Simulation summary

We ran rSCAN on Mg₂SnY₃ [P3̄m1] (-2.4% biaxial strain parallel to (0001)) and found that its DOS within ~0.2 eV of EF is 0.599 states/eV per atom.
We ran DFT-PBEsol on HfN₂VZr [Cm] (at the lattice parameters of HfZrTiN₂) and found that its DOS within ~0.2 eV of EF is 0.425 states/eV per atom.
We ran mBEEF on CoFePt [P6₃/mmc] and found that its DOS within ~0.2 eV of EF is 0.296 states/eV per atom, its spin polarization near the Fermi level is -4.48 % and its largest atomic spin magnetic moment is 3.064 Bohr magnetons.
When AcAuTeO6 [P312] (on the lattice of AcCuTeO6) is calculated with DFT-PBEsol (remark: doubtful: a missing or small moment may come from starting with too little spin, or none), the DOS within ~0.2 eV of EF is 0.897 states/eV per atom.
When Au₂FeGa [Fm3̄m] is calculated with DFT-r2SCAN (remark: not the ground state), the DOS within ~0.2 eV of EF is 0.631 states/eV per atom, the ⟨vF⟩ is 4.891 10⁵ m/s, the spin polarization near the Fermi level is -58.34 % and the largest atomic spin magnetic moment is 3.177 Bohr magnetons.
When AlB2-type NbB2 [P6/mmm] (+4.5% shear strain between [1-100] and [11-20]) is calculated with DFT-r2SCAN, the DOS within ~0.2 eV of EF is 0.333 states/eV per atom, the ⟨vF⟩ is 8.370 10⁵ m/s, the elastic strain energy is 14.52 meV per atom and the shear stress τ is 11.12 GPa.
We ran DFT-HSE06 on AlAu₆La₂ [P3̄m1] (uniaxial strain ∥ [0001]: -1.6%) and found that its DOS within ~0.2 eV of EF is 0.354 states/eV per atom and its uniaxial normal stress (compression negative) is -1.128 GPa.
When B20 chromium monogermanide (+1.5% uniaxial deformation along [111], cell otherwise fixed) is calculated with N12, the DOS within ~0.2 eV of EF is 1.056 states/eV per atom, the spin polarization near the Fermi level is 29.01 % and the largest atomic spin magnetic moment is 0.804 Bohr magnetons.
When B₃InN₂P₂ [Pm] is calculated with DFT-HSE06, the DOS within ~0.2 eV of EF is 0.117 states/eV per atom.
We ran DFT-r2SCAN on CGa₂Ti₆ [Fm3̄m] and found that its DOS within ~0.2 eV of EF is 1.016 states/eV per atom, its spin polarization near the Fermi level is -22.83 % and its largest atomic spin magnetic moment is 0.367 Bohr magnetons.
When ZrNbMn4 [F-43m] (spins tetrahedral) is calculated with DFT-PBEsol, the DOS within ~0.2 eV of EF is 1.823 states/eV per atom, the largest atomic spin magnetic moment is 0.015 Bohr magnetons and the energy relative to the solution from a ferromagnetic initial guess is 18.49 meV per Mn atom.
We ran DFT-HSE06 on KNp2Te6 [Immm] (+2% biaxial strain in the (001) plane) and found that its DOS within ~0.2 eV of EF is 0.313 states/eV per atom.
When NbNi2 [Fd-3m] (+1.6% biaxial strain in the (001) plane) is calculated with MN15-L, the DOS within ~0.2 eV of EF is 1.702 states/eV per atom.
We ran DFT-PBEsol on FeRhSi₂Sr₂ [P4̄m2] and found that its DOS within ~0.2 eV of EF is 0.736 states/eV per atom.
We ran BEEF-vdW on hcp aluminium [P6₃/mmc] (applied [0001]–[112̄0] shear of +1.8%) and found that its DOS within ~0.2 eV of EF is 0.423 states/eV per atom and its ⟨vF⟩ is 14.48 10⁵ m/s.
We ran DFT-PBEsol on ScTe [P63/mmc] (-1% biaxial strain in the (0001) plane) and found that its DOS within ~0.2 eV of EF is 0.553 states/eV per atom, its elastic strain energy is 1.166 meV per atom and its direction-averaged in-plane stress σip (positive for tension) is -0.794 GPa.
When Al₄ScTa₂ [I4/mmm] (at the lattice parameters of ScTa₂Ga₄) is calculated with DFT-HSE06, the DOS within ~0.2 eV of EF is 0.262 states/eV per atom.
When Ag₃Pt₂Ti₃ [R3̄m] is calculated with BLYP, the DOS within ~0.2 eV of EF is 1.180 states/eV per atom.
When Ag₄CuNiSn₂ [Pm] (+1% uniaxial deformation along [100], cell otherwise fixed) is calculated with DFT-r2SCAN, the DOS within ~0.2 eV of EF is 0.338 states/eV per atom.
When BiPTl₂ [I4̄2d] (applied [001]–[110] shear of +3%) is calculated with DFT-r2SCAN, the DOS within ~0.2 eV of EF is 0.098 states/eV per atom, the elastic strain energy is 2.081 meV per atom and the shear stress τ is 0.659 GPa.
When C₃OTi₄ [Cmmm] is calculated with HSE12s, the DOS within ~0.2 eV of EF is 0.227 states/eV per atom.
We ran DFT (LDA) on AlMn₃Te₆ [Pm] (at 3 GPa) and found that its DOS within ~0.2 eV of EF is 0.555 states/eV per atom, its spin polarization near the Fermi level is -27.63 % and its largest atomic spin magnetic moment is 3.118 Bohr magnetons.
We ran DFT-PBEsol on AuNi₂Ti [P4/mmm] and found that its DOS within ~0.2 eV of EF is 1.481 states/eV per atom, its ⟨vF⟩ is 1.567 10⁵ m/s, its modulus of rigidity (Hill average) is 63.15 GPa, its Young's modulus (Voigt–Reuss–Hill average) is 171.4 GPa, its elastic modulus C11 is 295.1 GPa and its elastic modulus C12 is 123.0 GPa.
We ran DFT-r2SCAN on Al₄N₃P [Amm2] and found that its DOS within ~0.2 eV of EF is 0.026 states/eV per atom, its modulus of rigidity (Hill average) is 89.99 GPa, its Young's modulus (Voigt–Reuss–Hill average) is 226.9 GPa, its VRH Poisson's ratio is 0.261, its theoretical Vickers hardness (Hv, empirical model) is 13.59 GPa and its polycrystalline longitudinal elastic wave velocity vl is 9.659 km s⁻¹.